First-principles data

Re-doped 2H-MoS2 monolayer (free-standing) with Re replacing Mo and a neighbouring adsorbed H atom / r2SCAN+rVV10 (remark: not checked against measurements) / formation energy when neutral (from hcp Re, H2 gas and bcc Mo) 2.74 eV
Ta_Hf in free-standing monolayer 1T-HfSe2 / rev-vdW-DF2 (remark: not checked against measurements) / formation energy when neutral (from bcc Ta and hcp Hf) 2.11 eV
substitutional In on the Mo site in freestanding 2H-MoSe2 monolayer / rev-vdW-DF2 (remark: not checked against measurements) / formation energy when neutral (from solid In and bcc Mo) 4.38 eV
substitutional In on the W site in freestanding 2H-WSe2 monolayer / r2SCAN+rVV10 (remark: a lower bound, as the guest's own compounds aren't counted; not checked against measurements) / formation energy of the neutral defect (W-rich, In from solid In) 3.81 eV / formation energy of the neutral defect (Se-rich, In from solid In) 2.19 eV
a vacancy of Te beside a vacancy of Te in the same plane in free-standing monolayer 2H-MoTe2 / rev-vdW-DF2 (remark: not checked against measurements) / formation energy in the neutral charge state (μ_Te from bulk Te) 4.64 eV / formation energy of the neutral defect under Mo-rich conditions 4.11 eV / formation energy of the neutral defect under Te-rich conditions 4.64 eV
Cl on S's site in free-standing monolayer 2H-WS2 / DFT-HSE06 (remark: a lower bound, as the guest's own compounds aren't counted; not checked against measurements) / formation energy at q = 0 under tungsten-rich conditions with Cl2 gas as the chlorine source 0.45 eV / formation energy at q = 0 under sulfur-rich conditions with Cl2 gas as the chlorine source 1.82 eV
substitutional V on the W site in freestanding monolayer 2H-WTe2 / DFT-HSE06 (remark: a hybrid suits the metal reservoir poorly; not checked against measurements) / zero-charge formation energy from bcc V and bcc W metals -0.59 eV
an adatom of Al on free-standing monolayer h-BN / r2SCAN+rVV10 (remark: not checked against measurements) / ΔH_f(q = 0) vs fcc Al 3.44 eV
Fe_Hf in free-standing monolayer 1T-HfS2 / rev-vdW-DF2 (remark: a lower bound, as the guest's own compounds aren't counted; not checked against measurements) / formation energy in charge state 0, Hf-rich conditions, with Fe in equilibrium with bcc Fe 4.85 eV / formation energy in charge state 0, S-rich conditions, with Fe in equilibrium with bcc Fe 0.14 eV
OH on S's site in free-standing monolayer 1T-SnS2 / DFT-HSE06 (remark: depends on the cell's size; not checked against measurements) / formation energy when neutral (from O2 gas, H2 gas and α-S) -1.27 eV
single O adatom on a freestanding 1T-PtS2 monolayer / r2SCAN+rVV10 (remark: not checked against measurements) / formation energy for charge state q = 0, with O2 gas as the source -0.98 eV
Cu substituting for In in free-standing monolayer InSe / r2SCAN+rVV10 (remark: not checked against measurements) / formation energy when neutral (from fcc Cu and solid In) 1.89 eV